DFT results

RbCaSbBr6 [P-31c]
functional: DFT-PBEsol
formation enthalpy: -1.52 eV/atom